When hexagonal SnLiAs [#186] is calculated with r2SCAN+rVV10, the modulus of rigidity (G) is 15 GPa and the E is 39 GPa.
When orthorhombic AgPdY [#62] is calculated with r2SCAN+rVV10, the modulus of rigidity (G) is 30 GPa and the E is 82 GPa.
When orthorhombic OsTi5 [#65] is calculated with r2SCAN meta-GGA, the modulus of rigidity (G) is 70 GPa and the E is 182 GPa.
When rhombohedral LaCsTe2 [#166] is calculated with r2SCAN+rVV10, the modulus of rigidity (G) is 15 GPa and the E is 39 GPa.
We ran r2SCAN+rVV10 on Y3ScS6 [R-3] and found that its modulus of rigidity (G) is 27 GPa and its E is 71 GPa.
We ran r2SCAN meta-GGA on monoclinic NiFeAs4 [#10] and found that its modulus of rigidity (G) is 85 GPa and its E is 209 GPa.
We ran r2SCAN meta-GGA on orthorhombic AgPt5Sc6 [#71] and found that its modulus of rigidity (G) is 38 GPa and its E is 104 GPa.
We ran r2SCAN meta-GGA on orthorhombic ZnBaOS [#63] and found that its modulus of rigidity (G) is 39 GPa and its E is 99 GPa.
We ran r2SCAN meta-GGA on perovskite InBiO3 [#33] and found that its modulus of rigidity (G) is 48 GPa and its E is 126 GPa.
When trigonal HgLu2O4 [#164] is calculated with r2SCAN meta-GGA, the modulus of rigidity (G) is 20 GPa and the E is 56 GPa.
We ran r2SCAN meta-GGA on LiAg3O4 [P-43n] and found that its modulus of rigidity (G) is 22 GPa and its E is 63 GPa.
We ran r2SCAN meta-GGA on BaMg5Au3 [Cmcm] and found that its modulus of rigidity (G) is 19 GPa and its E is 50 GPa.